Simulation summary

compound, case, functional, remark, electrostatic potential jump at a sheet hole density of 10×10¹³ cm⁻² [mV], electrostatic potential jump at a sheet hole density of 3×10¹³ cm⁻² [mV], electrostatic potential jump at a sheet hole density of 1×10¹³ cm⁻² [mV], ΔV (undoped) [mV], electrostatic potential step Δφ at a 2D electron density of 1×10¹³ cm⁻² [mV], electrostatic potential step Δφ at a 2D electron density of 3×10¹³ cm⁻² [mV]
α-In2Se3-type monolayer of Ga2Se3 in its polar form, "the polar form is taken with its fourfold metal below and sixfold above, doped by two symmetric gates, carriers at 300 K, atoms held fixed, steps are vacuum above minus below, each extrapolated to the plane midway between the outermost atoms", r2SCAN+rVV10, not checked against measurements, -1048.1, -1216.7, -1262.8, -1285.3, -1288.3, -1295.8